Computed values

Formula	Symmetry	System	Functional	Remark	Result
amorphous HfO₂ MIM capacitor with Pt(111) electrodes	-	Hf atom (bonded to 6 O at 2.04 to 2.50 Å and 1 N at 2.22 Å; bonded to the added N; 3.0 Å into the amorphous HfO2 from the electrode's outer plane) at interstitial N (0.9 Å outside the electrode's outer plane) in a stack	PBEsol ΔSCF on r²SCAN geometries	atoms' shifts narrowly missed their lab check; one small model of the interface; the stack has a lower, rebuilt form; the frozen core made Hf's shifts 21% too large in test molecules	Hf 4f chemical shift relative to the same atom in the absence of the defect -0.27 eV; initial-state component of the Hf 4f CLS vs. the same atom in the defect-free cell -0.28 eV; core-hole screening contribution to the Hf 4f shift with respect to the same atom in the absence of the defect 0.01 eV
a-InGaO (In:Ga = 2:1)	-	O atom (of a hydroxyl; neighbours In at 2.13 Å (which has 6 O), In at 2.29 Å (6 O), In at 2.31 Å (5 O); H at 0.989 Å; 0.99 Å from the defect) at interstitial H (charge +1; as a hydroxyl; nearest metals In at 2.3 Å, In at 2.6 Å, In at 2.7 Å, In at 2.7 Å and Ga at 3.0 Å)	r2SCAN	not checked against measurements; a learned potential made the glass; without the cell's charged background, about 0.2 eV higher per unit of positive charge; with the core hole its sign may differ	initial-state contribution to the O 1s binding energy shift from the average over O atoms in the defect-free film 0.50 eV; defect-induced initial-state shift in the O 1s binding energy of the same atom 0.89 eV
product complex of the gas-phase abstraction Cu(iPr-amd) + NH2 → Cu(CH3CH(CH3)NC(CH3)NC(CH3)CH3) + NH3	-	doublet; iPr-amd: N,N'-diisopropylacetamidinate	PBE0-D3(BJ)//ωB97X-D3(BJ)	not checked against measurements	enthalpy relative to the separated reactants at 298 K -225.1 kJ mol⁻¹
commensurately strained Al₀.₂₅Ga₀.₇₅N on (0001) GaN	-	Ga atom (bonded to 3 N at 1.93 to 1.94 Å; 2.0 Å from the defect's centre; 1.6 Å into the Al0.25Ga0.75N from the interface at the Ga face (0001) of GaN) at an N vacancy (charge +1; 1.0 Å into the Al0.25Ga0.75N from the interface at the Ga face (0001) of GaN) in a stack	PBEsol ΔSCF on HSE06 geometries	atoms' shifts narrowly missed their lab check; one small model of the interface; the alloy is an ordered stand-in; includes this model's interface dipole	ΔEB(Ga 2p) with respect to the mean EB inside the GaN without the defect 0.64 eV; initial-state part of ΔEB(Ga 2p) w.r.t. the mean EB of interior sites in GaN with the defect absent 1.01 eV; contribution of final-state effects to the gallium 2p XPS peak shift from the mean position inside the GaN without the defect -0.37 eV
the aqueous cleavage of the Ge-Ge bond of GeH3-GeH3 (a cluster model of germanium) by OH⁻ with N(CH3)4⁺	-	3 further explicit waters, etchant at 1 mol/L, its parts already together, direct path with no adduct	ωB97M-V/SMD//B3LYP-D4	this method missed its lab check	electronic energy of the entrance-channel complex relative to the separated-reactant asymptote -26.7 kJ mol⁻¹; electronic energy of the first transition state relative to the separated reactants (Ge-O forms, Ge-Ge breaks and H transfer) 32.0 kJ/mol; ΔEel(INT, bond cleaved, new group on the central atom) vs. separated reactants 18.8 kJ mol⁻¹; electronic energy change from the isolated reactants to the product complex -9.8 kJ mol⁻¹
5-atom Co cluster on TiN(111) capped by 1 ML NH occupying the N sites of the following layer	-	unreacted with the surface	r²SCAN+rVV10	this method missed its lab check; rests on an intact structure that is metastable against reacting with the surface; an idealized termination; the flat form isn't level	relative energy of the upright or heaped isomer with respect to the flat-lying isomer -0.99 eV
monoclinic HfO2	P21/c	W on Hf's site next to interstitial H, charge 0, spin 1/2, about C1 symmetry, nucleus: O with 1 H at 2.07 Å, 3 Hf at 2.09 to 2.26 Å and 1 W at 2.13 Å, 2.13 Å from the atom with the most spin	r²SCAN on HSE06 geometries	in a test radical the isotropic part was over 25% off the all-electron value	¹⁷O Fermi contact term 0.13 MHz; uniaxial hyperfine constant b of the oxygen-17 nucleus (A∥ = a + 2b) -3.85 MHz
clean In₂O₃(111) (bixbyite, space group Ia-3)	-	O atom (in HO2; bonded to H and O, and to In of the surface) of reacted H2O2 (split into HO2 (on In) and H (on O)), surface coverage 0.56 nm⁻²	r²SCAN ΔSCF on r²SCAN+rVV10 geometries	not checked against measurements; other products may be lower; less sure, as electrons probably drifted into a level that the hole pulls down	chemical shift ΔEb of the O 1s photoelectron line, referred to O attached to H and a second O in gas-phase H₂O₂ -1.67 eV; final-state (core-hole screening) contribution to ΔEB(O 1s), ref. O bonded to H and O in gaseous H₂O₂ -2.78 eV
single Cr adatom at a close-packed step on vicinal Au(100)	-	-	transition-state theory on RPBE with r²SCAN+rVV10's prefactor	the same calculation in r2SCAN+rVV10 missed its lab check on barriers	single-path rate of terrace migration by hopping at 25 °C 42 s⁻¹; single-path rate of terrace migration by hopping at 100 °C 6700 s⁻¹; single-path rate of terrace migration by hopping at 250 °C 2.2e+06 s⁻¹; single-path rate of terrace migration by hopping at 400 °C 5.5e+07 s⁻¹
(101) face of alpha-cristobalite SiO₂ carrying 4.9 hydroxyls per square nanometre as single silanols	-	Cl atom (in Cl3HW; bonded to W; Cl-W 2.27 Å) of the adsorbed product of the step O-WCl4* + AlHMe2 → O-WHCl3* + AlMe2Cl (earlier: WCl5 binds at O-H and loses Cl as HCl), surface coverage 0.61 nm⁻²	r²SCAN on r²SCAN+rVV10 geometries	the product may have lower forms	initial-state Bader charge of Cl (no core hole) -0.47 e
atomic H on the (111) facet of Al₃Sc with mixed Al/Sc termination in the presence of 3.0 Cp ligands per square nanometre	-	slab cell with a surface area of 2.03 nm²	rev-vdW-DF2	the surface itself rearranges; may include a further rebuilding of the surface	net Bader charge of the adsorbate -0.85 e; adsorption-induced work function shift Δφ 0.00 eV; largest harmonic frequency of the adsorbed species 1070 1/cm
normal Si-O bond near the interface of a-La₂O₃ on a-SiO₂	-	2.7 Å into the amorphous SiO2 from interface 1, total charge 0, reaction: among the atoms of Si-O + HF, a step that breaks La-F, La-O, La-O, La-O, La-F, O-Si and O-H and forms La-O, La-O, La-O, La-O, La-H, O-H and Si-F	r2SCAN	one path at one site in one model; may include a change elsewhere in the stack; not checked against measurements	total-energy change from initial to final state 0.55 eV